Computed values

Sc2(SeO3)3 (P63/m), N on O's site, site 6h at 0.13 0.51 0.25 by r2SCAN with HSE06 band edges → 300 K emission peak width (FWHM) for capture of a CBM electron by the 0 charge state 0.64 eV
KAgO (I4/mmm), V_O center by r2SCAN with HSE06 band edges (remark: further charges may be stable) → 300 K emission peak width (FWHM) for capture of a CBM electron by the +1 charge state 0.33 eV
scheelite ScVO₄, N_O center by r2SCAN with HSE06 band edges (remark: further charges may be stable) → 300 K emission peak width (FWHM) for capture of a CBM electron by the 0 charge state 0.64 eV
La(CN₂)Cl (P2₁/m), S_Cl center by r2SCAN with HSE06 band edges → 300 K emission peak width (FWHM) for capture of a CBM electron by the 0 charge state 0.55 eV
Bi2W2O9 (Pbcn), N on O's site, site 8d at 0.09 0.47 0.99 by r2SCAN with HSE06 band edges → 300 K emission peak width (FWHM) for capture of a CBM electron by the 0 charge state 0.63 eV
zinc-blende Ge₀.₅Si₀.₅ (F4̄3m), Nᵢ center by r2SCAN with HSE06 band edges → spectral width of the emission at T = 300 K (h⁺ capture, initial q = -1) 0.25 eV
RbYS2 (R-3m), Cr on Y's site by r2SCAN+rVV10 with HSE06 band edges (remark: further charges may be stable) → spectral width of the emission at T = 300 K (h⁺ capture, initial q = -1) 0.47 eV
MgBeSi₂P₄ (I4̄), O_P center by r2SCAN with HSE06 band edges → spectral width of the emission at T = 300 K (h⁺ capture, initial q = 0) 0.46 eV
Sr₃Al₂As₄ (C2/c), Alᵢ center by r2SCAN+rVV10 with HSE06 band edges → spectral width of the emission at T = 300 K (h⁺ capture, initial q = +1) 0.33 eV
ordered Sr₀.₇₅Ca₀.₂₅O (Cmmm), Li_Sr center, on the 2a site, fractional coordinates 0, 0, 0 by r2SCAN with HSE06 band edges (remark: further charges may be stable) → 300 K emission peak width (FWHM) for capture of a CBM electron by the 0 charge state 0.55 eV
pyrite-type MgSe2 (Pa-3), Br on Se's site by r2SCAN with HSE06 band edges → spectral width of the emission at T = 300 K (h⁺ capture, initial q = -1) 0.36 eV
hexagonal ZnTiO₃, F_O center by r2SCAN with HSE06 band edges (remark: further charges may be stable) → spectral width of the emission at T = 300 K (h⁺ capture, initial q = 0) 0.60 eV
orthorhombic LaGaO₃, Gaᵢ center by r2SCAN with HSE06 band edges (remark: further charges may be stable) → spectral width of the emission at T = 300 K (h⁺ capture, initial q = +1) 0.64 eV
SrMgB₂O₅ (P2₁/c), V_O center, 4e (0.15, 0.62, 0.87) by r2SCAN with HSE06 band edges → 300 K emission peak width (FWHM) for capture of a CBM electron by the +1 charge state 0.90 eV
Sr6SnO8 (Fm-3m), N on O's site, site 24e at 0.21 0 0 by r2SCAN with HSE06 band edges (remark: further charges may be stable) → spectral width of the emission at T = 300 K (h⁺ capture, initial q = -1) 0.58 eV
SiS₂ (P2₁/c), Mn_Si center by r2SCAN+rVV10 with HSE06 band edges → 300 K emission peak width (FWHM) for capture of a CBM electron by the 0 charge state 0.43 eV